DFT results

At the DFT-HSE06 level, neutral O at an interstitial site in MnPt4Pd3 intermetallic (space group #139) (32-atom supercell, referenced to the pure elements) (remark: doubtful: it includes the strain energy of another functional's geometry) shows an E_f of 1.8 eV. According to r2SCAN+SOC, a neutral Sc-on-Pt antisite defect (next to 1 Al, 5 Ga and 3 Sc) in Sc2Pt2Ga3Al intermetallic (space group #8) (32-atom supercell, referenced to the pure elements) (remark: doubtful: it includes the strain energy of another functional's geometry) has an E_f of 3.6 eV. At the MS0 level, the neutral Sn self-interstitial in calcium tin nitride (CaSnN2) (space group #122) (32-atom supercell, referenced to the pure elements) (remark: doubtful: it includes the strain energy of another functional's geometry) shows an E_f of 5.6 eV. At the DFT-r2SCAN level, a neutral H interstitial in Ti2V8GeSi5 (space group P1) (32-atom cell, from the pure elements) shows an E_f of -0.3 eV. At the DFT-HSE06 level, a neutral S vacancy (site 1 of 2) in indium sulfide (In2S3) (space group #70) (40-atom simulation cell, S-rich chemical potentials) (remark: doubtful: it includes the strain energy of another functional's geometry) shows an E_f of 2.5 eV. According to optB86b-vdW, a neutral Mg-on-Sc antisite defect in MgSc2In intermetallic (space group #225) (32-atom supercell, referenced to the pure elements) (remark: doubtful: it includes the strain energy of another functional's geometry) has an E_f of 0.5 eV. According to SevenNet-0 (machine-learned potential), a neutral Sr vacancy (site 2 of 2) in SrCu intermetallic (space group #62) (32-atom simulation cell, Sr-rich chemical potentials) has an E_f of 1.5 eV. At the DFT-r2SCAN level, a neutral Na vacancy (site 2 of 2) in sodium bismuth indium selenide (Na2BiInSe4) (space group #10) (32-atom supercell, referenced to the pure elements) shows an E_f of 3.0 eV. At the DFT-PBEsol level, a neutral Y-on-Ni antisite defect in Y3Co7Ni2 intermetallic (space group #12) (36-atom supercell, referenced to the pure elements) (remark: doubtful: it relaxed to a cell whose proportions differ from the given one's by over 8%) shows an E_f of 1.3 eV. According to SCAN, a neutral Ga vacancy (next to 1 As and 3 P) in Ga6P5As (space group P2) (24-atom cell, from the pure elements) (remark: doubtful: it includes the strain energy of another functional's geometry) has an E_f of 4.2 eV. At the MS-B86bl level, a neutral Si vacancy in Zr3Co4Ge2Si2 (space group Immm) (33-atom cell, from the pure elements) (remark: doubtful: it includes the strain energy of another functional's geometry) shows an E_f of 4.1 eV. At the r2SCAN+SOC level, neutral H at an interstitial site in PtAu3 intermetallic (space group #12) (32-atom simulation cell, Pt-rich chemical potentials) (remark: doubtful: it includes the strain energy of another functional's geometry) shows an E_f of 0.5 eV. At the DFT-PBEsol level, a neutral Pd vacancy in PdAu7 (space group Fm-3m) (32-atom cell, Pd-rich) shows an E_f of 1.1 eV. According to PET-OMat-S (machine-learned potential), neutral Li at an interstitial site in ordered Si0.5Sn0.5 (space group #69) (48-atom simulation cell, Si-rich chemical potentials) has an E_f of -0.3 eV. At the vdW-DF level, a neutral Sb-on-Ag antisite defect in rubidium potassium silver antimonide (RbK3Ag2Sb2) (space group #6) (32-atom supercell, referenced to the pure elements) (remark: doubtful: it includes the strain energy of another functional's geometry) shows an E_f of 0.7 eV. According to optB88-vdW, a neutral Se vacancy (site 4 of 4) in hafnium zirconium tin selenide (Hf2ZrSnSe8) (space group #10) (24-atom supercell, referenced to the pure elements) (remark: doubtful: it includes the strain energy of another functional's geometry) has an E_f of 3.9 eV. At the DFT-PBEsol level, a neutral Cu vacancy (next to 10 Cu and 2 Pt) in PtCu8 intermetallic (space group #139) (27-atom simulation cell, Cu-rich chemical potentials) shows an E_f of 1.4 eV. At the DFT-r2SCAN level, the neutral Ga self-interstitial in La2Cu4Zn3Ga intermetallic (space group #115) (30-atom supercell, referenced to the pure elements) shows an E_f of 0.4 eV. At the PET-OMAD-S (machine-learned potential) level, a neutral Se vacancy in palladium silver selenide (Pd7AgSe2) (space group #139) (30-atom supercell, referenced to the pure elements) shows an E_f of 1.9 eV. At the DFT-r2SCAN level, a neutral Ru vacancy in hafnium ruthenium germanide (Hf2RuGe2) (space group #127) (30-atom supercell, referenced to the pure elements) shows an E_f of 2.3 eV. At the DFT-PBEsol level, the neutral Ga self-interstitial in strontium silver gallium germanide (Sr2AgGa3Ge4) (space group #115) (30-atom supercell, referenced to the pure elements) shows an E_f of 1.6 eV. According to DFT-r2SCAN, a neutral In-on-Ti antisite in Ti2Ir2In (space group P4/mbm) (30-atom cell, from the pure elements) has an E_f of 1.8 eV. At the PET-MAD-S 1.6 (machine-learned potential) level, a neutral In-on-Zn antisite (5-fold site) in Ba2AgZn3In4 (space group P-4m2) (30-atom cell, from the pure elements) shows an E_f of -0.3 eV. At the rVV10 level, a neutral Po-on-Sc antisite defect in BrPoSc (space group #59) (24-atom supercell, referenced to the pure elements) shows an E_f of 3.9 eV.